| crystal | system | theory | remark | O K-edge XAS peak cross-section (1st of 2 peaks) [Mb] | O K-edge XANES peak height (absolute cross section, 2nd of 2 peaks) [Mb] |
|---|---|---|---|---|---|
| a-InGaZnO₄ model prepared by cooling at 3 K/ps | O atom (neighbours Ga at 1.90 Å (which has 4 O), Ga at 2.03 Å (5 O), In at 2.11 Å (4 O)), pristine, quenched model 1, 1 eV broadening, energies calibrated against the measured ZnO peak | r2SCAN with a full core hole | not checked against measurements; a learned potential made the glass | 0.95 | 1.14 |